CuAu-ordered GaAlAs2 (P-4m2), La on Ga's site, an ordered alloy by DD-RSH-CAM (remark: this charge state isn't settled) -> nearest-neighbor La-As distance (charge state +1) 2.82 angstrom, off-center displacement of La (charge state +1) 0.84 angstrom, nearest-neighbor La-As distance (charge state 0) 2.83 angstrom, off-center displacement of La (charge state 0) 0.11 angstrom